glassy InGaZnO4, O atom (neighbours Zn at 1.87 Å (which has 4 O), Zn at 1.87 Å (3 O), In at 2.05 Å (5 O); 2.54 Å from the defect) at an O vacancy (charge +2; the missing O was bonded to 1 In, 1 Ga and 1 Zn; nearest metals In at 2.1 Å, Zn at 2.2 Å, Ga at 2.4 Å, Zn at 2.9 Å and Zn at 3.0 Å) / r2SCAN meta-GGA (remark: such values missed their lab check; a learned potential made the glass) / NQCC C_Q for ¹⁷O 5.20 MHz / quadrupole asymmetry parameter η 0.26